First-principles data

When the reaction Pt(CH3)2(cod)(g) + 2 SiH3Cl(g) → PtSi(s) + SiCl2(g) + 4 C2H2(g) + 5 H2(g) + 2 CH3(g) (cod: 1,5-cyclooctadiene) is calculated with ωB97M-V with measured sublimation enthalpies and rev-vdW-DF2's formation energy of the solid (remark: this method missed its lab check), the ΔH(298 K) of reaction is 11.13 eV.
We ran CCSD(T) with measured sublimation enthalpies on the reaction Ru(C6H6)(tmm)(g) + 4 (CH3)2NNH2(g) → Ru(s) + C6H6(g) + 4 CH3NCH2(g) + 4 HCN(g) + 7 H2(g) (tmm: trimethylenemethane) and found that its ΔH(298 K) of reaction is 3.29 eV.
When the reaction Ir(EtCp)(chd)(g) + 13 (CH3)2NNH2(g) → Ir(s) + 13 CH3NCH2(g) + 13 HCN(g) + 43/2 H2(g) (chd: 1,3-cyclohexadiene) is calculated with ωB97M-V with measured sublimation enthalpies (remark: this method missed its lab check), the ΔH(298 K) of reaction is 18.06 eV.
We ran CCSD(T) with measured sublimation enthalpies on the molybdenum film growth reaction Mo(CH₂CHCH₂)₄(g) + 2 CH₃CH₂OH(g) → Mo(s) + 4 CH₃CHCH₂(g) + 2 CH₃CHO(g) and found that its ΔH(298 K) of reaction is -1.06 eV.
When the reaction Ru(chd)(CO)3(g) + 6 Al(C2H5)3(g) → RuAl6(s) + C6H6(g) + 9 C2H4(g) + 9 C2H6(g) + 3 CO(g) + H2(g) (chd: 1,3-cyclohexadiene) is calculated with ωB97M(2) with measured sublimation enthalpies and rev-vdW-DF2's formation energy of the solid (remark: the same calculation in ωB97M-V missed its lab check), the ΔH(298 K) of reaction is 1.34 eV.
We ran ωB97M-V with measured sublimation enthalpies and rev-vdW-DF2's formation energy of the solid on the reaction Ni(iPr-dad)2(g) + 2 SiH3N(CH3)2(g) → NiSi2(s) + 4 CH3C(CH2)NH2(g) + 2 CH3NCH2(g) + 2 C2H4(g) + 2 H2(g) (iPr-dad: 1,4-diisopropyl-1,4-diazabutadiene) (remark: this method missed its lab check) and found that its ΔH(298 K) of reaction is 2.57 eV.
When the tantalum film growth reaction TaF₅(g) + 5 Al(CH₃)₃(g) → Ta(s) + 5 Al(CH₃)₂F(g) + 5 CH₃(g) is calculated with ωB97M-V with measured sublimation enthalpies (remark: this method missed its lab check), the ΔH(298 K) of reaction is 6.45 eV.
When the reaction 1/3 [CuI]3(g) → Cu(s) + 1/2 I2(g) is calculated with ωB97M-V with measured sublimation enthalpies (remark: this method missed its lab check), the ΔH(298 K) of reaction is 0.39 eV.
We ran ωB97M(2) with measured sublimation enthalpies and rev-vdW-DF2's formation energy of the solid on the reaction 8 Al(CH3CH(CH2)CH3)3(g) + TaI5(g) → Al3Ta(s) + 5 Al(CH3CH(CH2)CH3)2I(g) + 14 CH3C(CH2)CH3(g) + 7 H2(g) (remark: the same calculation in ωB97M-V missed its lab check) and found that its ΔH(298 K) of reaction is 5.88 eV.
When the reaction Rh(acac)(CO)2(g) + 6 H2O(g) → Rh(s) + 3 CO2(g) + 4 CO(g) + 19/2 H2(g) (acac: acetylacetonate) is calculated with CCSD(T) with measured sublimation enthalpies, the ΔH(298 K) of reaction is 5.00 eV.
We ran ωB97M(2) with measured sublimation enthalpies and rev-vdW-DF2's formation energy of the solid on the reaction Co(acac)3(g) + 2 SiH4(g) → CoSi2(s) + 2 CH3CCH(g) + 3 CH2CO(g) + 3 CO(g) + 15/2 H2(g) (acac: acetylacetonate) (remark: the same calculation in ωB97M-V missed its lab check) and found that its ΔH(298 K) of reaction is 9.90 eV.
When the reaction 5 Al(CH3CH(CH2)CH3)3(g) + TiCpCl3(g) → Al3Ti(s) + AlCp(g) + AlCl3(g) + 15 CH3C(CH2)CH3(g) + 15/2 H2(g) is calculated with CCSD(T) with measured sublimation enthalpies and rev-vdW-DF2's formation energy of the solid, the ΔH(298 K) of reaction is 10.03 eV.
We ran CCSD(T) with measured sublimation enthalpies and rev-vdW-DF2's formation energy of the solid on the reaction 3 NiCp2(g) + 2 SiCl4(g) + 7 H2(g) → Ni3Si2(s) + 6 CpH(g) + 8 HCl(g) and found that its ΔH(298 K) of reaction is 2.75 eV.
When the reaction 3/4 [Al(N(CH3)2)3]2(g) + IrCl(CO)3(g) → IrAl(s) + 1/2 Al(N(CH3)2)Cl2(g) + 4 CH3NCH2(g) + 3 CO(g) + 2 H2(g) is calculated with ωB97M-V with measured sublimation enthalpies and rev-vdW-DF2's formation energy of the solid (remark: this method missed its lab check), the ΔH(298 K) of reaction is 5.32 eV.
We ran ωB97M-V with measured sublimation enthalpies on the reaction Al(CH3)3(g) + 1/2 [NiCl2]2(g) → Ni(s) + Al(CH3)Cl2(g) + 2 CH3(g) (remark: this method missed its lab check) and found that its ΔH(298 K) of reaction is 0.67 eV.
When the reaction Co(iPr-dad)2(g) + Al(C2H5)3(g) → CoAl(s) + 9 C2H4(g) + 4 HCN(g) + 7/2 H2(g) (iPr-dad: 1,4-diisopropyl-1,4-diazabutadiene) is calculated with ωB97M(2) with measured sublimation enthalpies and rev-vdW-DF2's formation energy of the solid (remark: the same calculation in ωB97M-V missed its lab check), the ΔH(298 K) of reaction is 10.51 eV.
When the reaction Ni(CH2CHCH2)Cp(g) + SiH3CH3(g) → NiSi(s) + 9/5 CpH(g) + 13/5 H2(g) is calculated with CCSD(T) with measured sublimation enthalpies and rev-vdW-DF2's formation energy of the solid, the ΔH(298 K) of reaction is -0.26 eV.
When the reaction 1/2 [RuF5]2(g) + 9/2 SiH3Cl(g) → RuSi(s) + 5/4 SiF4(g) + 9/4 SiCl2(g) + 27/4 H2(g) is calculated with ωB97M(2) with measured sublimation enthalpies and rev-vdW-DF2's formation energy of the solid (remark: the same calculation in ωB97M-V missed its lab check), the ΔH(298 K) of reaction is -9.28 eV.
When the reaction Ti(N(CH3)2)2Cl2(g) + 6 SiH3Cl(g) → TiSi2(s) + 2 CH3NCH2(g) + 4 SiCl2(g) + 10 H2(g) is calculated with CCSD(T) with measured sublimation enthalpies and rev-vdW-DF2's formation energy of the solid, the ΔH(298 K) of reaction is 7.76 eV.
We ran CCSD(T) with measured sublimation enthalpies and rev-vdW-DF2's formation energy of the solid on the reaction 3/2 [RhCl(PF3)2]2(g) + 11/4 Si2H6(g) → Rh3Si4(s) + 6 PF3(g) + 3/2 SiCl2(g) + 33/4 H2(g) and found that its ΔH(298 K) of reaction is -3.71 eV.
When the reaction 3 Mo(CO)6(g) + 2 SiHCl3(g) → Mo3Si(s) + SiCl4(g) + 18 CO(g) + 2 HCl(g) is calculated with ωB97M-V with measured sublimation enthalpies and rev-vdW-DF2's formation energy of the solid (remark: this method missed its lab check), the ΔH(298 K) of reaction is 6.74 eV.
When the reaction MoBr4(g) + 8 SiH3Cl(g) → MoSi2(s) + 2 SiBr2(g) + 4 SiCl2(g) + 12 H2(g) is calculated with CCSD(T) with measured sublimation enthalpies and rev-vdW-DF2's formation energy of the solid, the ΔH(298 K) of reaction is 3.70 eV.
We ran ωB97M(2) with measured sublimation enthalpies and rev-vdW-DF2's formation energy of the solid on the reaction Ir(Me-amd)(CO)2(g) + SiH2Cl2(g) → IrSi(s) + 1/2 CH3CHNCH3(g) + 1/2 CH3NCCH2(g) + CH2NH(g) + 2 CO(g) + 2 HCl(g) (Me-amd: N,N'-dimethylacetamidinate) (remark: the same calculation in ωB97M-V missed its lab check) and found that its ΔH(298 K) of reaction is 3.10 eV.
We ran ωB97M-V with measured sublimation enthalpies and rev-vdW-DF2's formation energy of the solid on the reaction RhH(PF3)4(g) + AlCl3(g) + H2(g) → RhAl(s) + 4 PF3(g) + 3 HCl(g) (remark: this method missed its lab check) and found that its ΔH(298 K) of reaction is 2.51 eV.